r²SCAN+rVV10 predicts that BrCl (Cmcm) has a formation energy of -0.1 eV/atom. DFT (r2SCAN) gives PdZn5Zr6 (Immm) a formation energy of -0.3 eV/atom. DFT (r2SCAN) predicts that Mg2Pd4InSb (R-3m) has a formation energy of -0.7 eV/atom. r²SCAN+U predicts that AcCoNbO6 (C2) has a formation energy of -2.6 eV/atom. DFT (r2SCAN) predicts that CaNpZr2O8 (Cmmm) has a formation energy of -3.4 eV/atom. r²SCAN+rVV10 gives Cs4La3NpS8 (R-3m) a formation energy of -2.1 eV/atom. DFT (r2SCAN) gives PdSn3V12 (Pmmm) a formation energy of -0.1 eV/atom. DFT (r2SCAN) gives Cu2SSe2Zr (C2/m) a formation energy of -0.9 eV/atom. r²SCAN+rVV10 predicts that Cl6RbTe (R-3m) has a formation energy of -1.1 eV/atom. r²SCAN+rVV10 predicts that As3Ca8I4P (R-3m) has a formation energy of -1.7 eV/atom. r²SCAN+U gives Tl2PbPu3O12 (P-1) a formation energy of -2.0 eV/atom. DFT (r2SCAN) predicts that HfNb8 (C2/m) has a formation energy of 0.0 eV/atom. DFT (r2SCAN) predicts that CsF6Pd2 (Fd-3m) has a formation energy of -1.9 eV/atom. DFT (r2SCAN) predicts that Li3Se3Y (R-3) has a formation energy of -1.7 eV/atom. DFT (r2SCAN) predicts that In9Sr5 (R-3m) has a formation energy of -0.5 eV/atom. DFT (r2SCAN) gives Al5Ga3La2 (P-4m2) a formation energy of -0.5 eV/atom. DFT (r2SCAN) gives CdF6Pb (R-3) a formation energy of -2.2 eV/atom. r²SCAN+U gives Ce2Cl9Na4 (P-3c1) a formation energy of -2.3 eV/atom. DFT (r2SCAN) predicts that MnNiPd14 (P4/mmm) has a formation energy of -0.1 eV/atom. DFT (r2SCAN) predicts that KLiO7S2 (P-1) has a formation energy of -1.8 eV/atom. r²SCAN+rVV10 gives Br6CaKTl (P-31c) a formation energy of -1.5 eV/atom. DFT (r2SCAN) gives F6GaLiPb (P312) a formation energy of -2.9 eV/atom. r²SCAN+rVV10 gives TlIn4I5 (R-3m) a formation energy of -0.5 eV/atom. DFT (r2SCAN) gives BrCsF3Sb (P-1) a formation energy of -2.4 eV/atom. r²SCAN+rVV10 gives La2SiTe (P4/mmm) a formation energy of -1.3 eV/atom. DFT (r2SCAN) gives F6KRb3Tl2 (C2/m) a formation energy of -2.5 eV/atom. r²SCAN+rVV10 gives Tl2UPu2Se6 (C2/m) a formation energy of -1.4 eV/atom. DFT (r2SCAN) gives K4O5W (P-1) a formation energy of -2.1 eV/atom. r²SCAN+rVV10 gives Cl6LiNp (C2/m) a formation energy of -1.9 eV/atom. DFT (r2SCAN) gives IrNiPdRh (P4mm) a formation energy of 0.0 eV/atom. DFT (r2SCAN) gives Cs3F7Hg2 (I4/mmm) a formation energy of -2.3 eV/atom. r²SCAN+rVV10 gives Ca2CuSb2 (Cmc2_1) a formation energy of -0.8 eV/atom.